Simulation summary

baddeleyite-type HfO2, Au in an interstitial position (Au_{i}), lowest formation energy configuration for each q by DD-r2SCAN (remark: a doubtful state; not checked against measurements) -> (+1/−1) level relative to the valence band maximum 4.27 eV, ∂(ε(+1/-1) − E_VBM)/∂P 7 meV/GPa, linear pressure coefficient of E_CBM − ε(+1/-1) 1 meV/GPa